Calculated properties

bare Ti(0001) surface, Si atom (in C6H12NSi2; bonded to N and 3 C; one of 2 alike) of reacted SiMe3(NHSiMe3) (split into C6H12NSi2 (on Ti) and 7 × H (on Ti)), adsorbed at an areal density of 0.84/nm² / PBEsol ΔSCF on r2SCAN+rVV10 geometries (remark: not checked against measurements; other products may be lower) / core-level Si 2p3/2 binding-energy shift (relative to Si bonded to N and 3 C in gaseous SiMe3(NHSiMe3), after adding the adsorbate-free surface's work function) -0.79 eV
bare Cu2O(111), Si atom (bonded to 2 N and 2 C) of intact adsorbed SiMe2(NMe2)2, coverage 0.81 per nm² / PBEsol ΔSCF on r2SCAN+rVV10 geometries (remark: not checked against measurements; another termination may be more stable; the surface is metastable, as it has a lower form) / Si 2p3/2 CLS w.r.t. Si coordinated to 2 N and 2 C in the free Me2Si(NMe2)2 molecule 0.66 eV
monoclinic HfO₂(1̄11) fluorinated to 18.3 F atoms/nm², Si atom (bonded to 3 H and Si; 2.2 Å above the adsorbate-free surface's top heavy atom) of intact adsorbed Si2H6, adsorbed at an areal density of 0.76/nm² / PBEsol ΔSCF on r2SCAN+rVV10 geometries (remark: not checked against measurements; the surface is metastable, as it has a lower form) / BE(Si 2p3/2) − BE(Si 2p3/2, Si bonded to 3 H and Si in Si₂H₆ gas) -0.29 eV
α-cristobalite SiO₂(101) slab with single (Q3) silanols at a coverage of 4.9 nm⁻², Si atom (in a molecule with no bond to the surface; bonded to 3 H and N) of intact adsorbed SiH3(NMe2), adsorbed at an areal density of 0.61/nm² / PBEsol ΔSCF on r2SCAN+rVV10 geometries (remark: not checked against measurements) / core-level Si 2p3/2 binding-energy shift (relative to Si bonded to 3 H and N in gaseous SiH3(NMe2)) 0.09 eV
bare Ta(110) surface, Si atom (in C3H9Si; bonded to 3 C, and to 3 Ta of the surface) of the adsorbed product of the step SiHMe3 → SiMe3* + H*, adsorbed at an areal density of 0.81/nm² / r2SCAN ΔSCF on r2SCAN+rVV10 geometries (remark: not checked against measurements; the product may have lower forms) / core-level Si 2p3/2 binding-energy shift (relative to Si bonded to H and 3 C in gaseous SiHMe3, after adding the adsorbate-free surface's work function) -1.29 eV / initial-state part of the Si 2p3/2 shift (relative to Si bonded to H and 3 C in gaseous SiHMe3, after adding the adsorbate-free surface's work function) 1.58 eV / final-state (screening) part of the Si 2p3/2 shift (relative to Si bonded to H and 3 C in gaseous SiHMe3, after adding the adsorbate-free surface's work function) -2.87 eV
bare W(110) surface, Si atom (in C8H21N2Si; bonded to 2 H and 2 N, and to 2 W of the surface) of reacted SiH2(NEt2)2 (split into C8H21N2Si (on W) and H (on W)), adsorbed at an areal density of 0.67/nm² / RPBE ΔSCF on r2SCAN+rVV10 geometries (remark: not checked against measurements; other products may be lower) / core-level Si 2p3/2 binding-energy shift (relative to Si bonded to 2 H and 2 N in gaseous SiH2(NEt2)2, after adding the adsorbate-free surface's work function) -0.66 eV
clean NiSi(010) surface (indexed in Pnma with b as the shortest axis), Si atom (in C3H10NSi; bonded to N and 3 C) of reacted SiMe3(NHSiMe3) (split into C3H9Si (on Si) and C3H10NSi (on Si)), adsorbed at an areal density of 0.44/nm² / r2SCAN ΔSCF on r2SCAN+rVV10 geometries (remark: not checked against measurements; the thin slab distorts; the surface is metastable, as it has a lower form; other products may be lower) / core-level Si 2p3/2 binding-energy shift (relative to Si bonded to N and 3 C in gaseous SiMe3(NHSiMe3), after adding the adsorbate-free surface's work function) -0.76 eV / initial-state part of the Si 2p3/2 shift (relative to Si bonded to N and 3 C in gaseous SiMe3(NHSiMe3), after adding the adsorbate-free surface's work function) 0.86 eV / final-state (screening) part of the Si 2p3/2 shift (relative to Si bonded to N and 3 C in gaseous SiMe3(NHSiMe3), after adding the adsorbate-free surface's work function) -1.62 eV
bare Pd(111) surface, Si atom (in C3H9Si; bonded to 3 C, and to Pd of the surface) of reacted SiHMe3 (split into C3H9Si (on Pd) and H (on Pd)), adsorbed at an areal density of 0.95/nm² / r2SCAN ΔSCF on r2SCAN+rVV10 geometries (remark: not checked against measurements; other products may be lower) / core-level Si 2p3/2 binding-energy shift (relative to Si bonded to H and 3 C in gaseous SiHMe3, after adding the adsorbate-free surface's work function) -1.55 eV / initial-state part of the Si 2p3/2 shift (relative to Si bonded to H and 3 C in gaseous SiHMe3, after adding the adsorbate-free surface's work function) 1.23 eV / final-state (screening) part of the Si 2p3/2 shift (relative to Si bonded to H and 3 C in gaseous SiHMe3, after adding the adsorbate-free surface's work function) -2.78 eV